Compound & Case & Method & Remark & Segregation energy relative to a substitutional site in bulk W (negative = favorable segregation) [eV] \\
\hline
aluminum solute at the Σ5 (210)[001] coincidence-site-lattice symmetric tilt boundary in bcc tungsten & substituting on the most compressed W site, one solute atom per 0.90 nm² & r2SCAN meta-GGA & this method missed its lab check & -0.41 \\